DFT results

formula & space group & system & method & remark & result & experimental value \\
\hline
CdHgZn2S4 & I-42m & - & WC & - & cell volume per atom 22.0 Å³/atom & - \\
Al$_{3}$P$_{2}$As & Cm, No. 8 & - & r2SCAN & - & formation enthalpy -0.70 eV atom⁻¹ & - \\
orthorhombic CuGeO$_{3}$ & - & biaxially strained by +0.5% in the (001) plane & rVV10 & not the ground state & magnetic moment per atom 0.20 μ_B/atom & - \\
FeSi-type CoSi & - & ε_[111] = +1.5%, uniaxial & MACE-MPA-0 (machine-learned potential) & - & strain energy per atom 2.528 meV per atom; longitudinal stress in uniaxial tension (+) or compression (−) 4.967 GPa & - \\
Sr5SSe4 & I4/mmm & - & r²SCAN+D4 & doubtful & electron effective mass 0.40 m_0 & - \\
PbZn3Te4 & P-43m & - & TM & - & formation enthalpy -0.18 eV atom⁻¹ & - \\
ZnAl6SnN8 & P-42m & - & PBEsol & - & theoretical minimum direct band gap 2.102 eV & - \\
BaMgIn$_{2}$ & Fm$\bar{3}$m, No. 225 & - & PBEsol & - & bulk modulus 35 GPa & - \\
Mg2YSi2 & I4/mmm & - & r2SCAN & - & formation enthalpy -0.41 eV atom⁻¹ & - \\
NaLi$_{2}$MoF$_{6}$ & R$\bar{3}$, No. 148 & ε_[0001] = -1.5%, uniaxial & LC-ωPBE & without LO-TO splitting & highest optical phonon frequency at Γ 538 cm-1 & - \\
Ca$_{2}$CuZn & R3m, No. 160 & - & HSE06+D3(BJ) & without LO-TO splitting & highest optical phonon frequency at Γ 201 cm-1 & - \\
MgMnPt$_{2}$ & Pmmm, No. 47 & - & PBEsol & - & formation enthalpy -0.55 eV atom⁻¹ & - \\
ordered Ba$_{0.5}$Ca$_{0.5}$Se$_{3}$ & Amm2, No. 38 & - & HSE12s & - & cell volume per atom 31.6 Å³/atom & - \\
MgHg$_{3}$SeTe$_{3}$ & R3m, No. 160 & biaxially strained by +1.6% in the (0001) plane & r²SCAN+D3(BJ)-ATM & - & theoretical band gap 0.00 eV & - \\
RbAu$_{2}$PSe$_{4}$ & I222, No. 23 & pressurized to 1.5 GPa & PBEsol+D3(BJ) & - & theoretical band gap 1.00 eV & - \\
Ba$_{5}$MgS$_{6}$ & C2/m, No. 12 & - & SevenNet-0 (machine-learned potential) & - & Voigt–Reuss–Hill shear modulus 19.04 GPa; E$_{Hill}$ 49.57 GPa; Poisson's ratio (Voigt–Reuss–Hill average) 0.302; polycrystalline longitudinal elastic wave velocity v$_{l}$ 4.081 km/s; transverse wave speed c$_{T}$ in a polycrystalline solid 2.175 km/s; elastic-constant Debye temperature T$_{D}$ 230.1 K & - \\
MnIn$_{2}$S$_{2}$Se$_{2}$ & P1, No. 1 & lattice parameters set to MnGa$_{2}$S$_{2}$Se$_{2}$ values & r²SCAN+rVV10 & - & magnetic moment per atom 0.71 μ_B/atom & - \\
MoS$_{3}$ & Imma, No. 74 & - & PBEsol & - & cell volume per atom 18.6 Å³/atom & - \\
NaLi$_{3}$TiS$_{4}$ & P$\bar{4}$3m, No. 215 & - & r2SCAN & - & hole eff. mass (directional harmonic avg.) 1.814 m_0 & - \\
AgHg$_{2}$GaTe$_{4}$ & I$\bar{4}$2m, No. 121 & (001) biaxial strain, ε$_{∥}$ = +2.4%, ε$_{⊥}$ = 0 & BEEF-vdW & - & minimum optical phonon frequency ω$_{min}$ at the Γ point (imaginary modes negative) 20.82 cm-1 & - \\
TiOs$_{2}$Sn & Fm$\bar{3}$m, No. 225 & lattice parameters set to TiOs$_{2}$Ge values & PBEsol & - & density of electronic states g(E) within roughly 0.2 eV on either side of the Fermi level 0.071 states/eV per atom & - \\
Ti$_{2}$Au$_{2}$Cu$_{2}$InAl & P$\bar{4}$m2, No. 115 & - & HSE06 & - & theoretical band gap 0.00 eV & - \\
GeSi$_{2}$ & I$\bar{4}$m2, No. 119 & (001) biaxial strain, ε$_{∥}$ = -3%, ε$_{⊥}$ = 0 & Tersoff (force field) & - & strain energy per atom 25.84 meV per atom; mean biaxial stress (tension positive) -7.046 GPa & - \\
GaIn$_{4}$AsN$_{4}$ & Cm, No. 8 & - & r2SCAN & - & crystal density 6.585 g/cm³; mean nearest-neighbour distance 2.134 Å; a-axis lattice constant 18.98 Å; b-axis length 3.546 Å; cell parameter along the c axis 5.112 Å; β angle of the conventional unit cell 104.7 degrees & - \\
NaAuSnSe2 & P2/c & - & MACE-MPA-0 (machine-learned potential) & - & minimum optical phonon frequency ω$_{min}$ at the Γ point (imaginary modes negative) 30.36 cm-1 & - \\
TaW$_{2}$MoAs$_{4}$ & Amm2, No. 38 & lattice parameters set to TaW$_{2}$MoP$_{4}$ values & HSE06 & - & theoretical band gap 0.00 eV & - \\
ordered In$_{0.5}$Ga$_{0.5}$Se & P2$_{1}$/m, No. 11 & - & HISS & - & transverse wave speed c$_{T}$ in a polycrystalline solid 1.261 km/s; elastic-constant Debye temperature T$_{D}$ 132.3 K & - \\
Pd & Fm-3m & +1.6% biaxial strain in the (110) plane, other dimensions held & r2SCAN & - & intrinsic resistivity at 300 K 11.1 uOhm cm & unstrained Pd (Fm-3m): resistivity 10.8 μΩ cm (bulk value) \\
Ag$_{3}$PSe$_{4}$ & P$\bar{4}$3m, No. 215 & - & PBEsol & - & formation enthalpy -0.02 eV atom⁻¹ & - \\
Ta$_{4}$Nb$_{5}$ & P$\bar{3}$m1, No. 164 & - & PBEsol+DMFT & - & highest long-lived on-site d-electron moment in the paramagnetic (PM) phase 0.143 μB; largest equal-time local magnetic moment of any d shell 1.737 μB; effective mass enhancement 1.067 & - \\
CoPS & P2$_{1}$3, No. 198 & - & optPBE-vdW & - & cell volume per atom 13.6 Å³/atom & - \\
LaIrRh & Imma, No. 74 & - & MACE-MPA-0 (machine-learned potential) & without LO-TO splitting & highest optical phonon frequency at Γ 210 cm-1 & - \\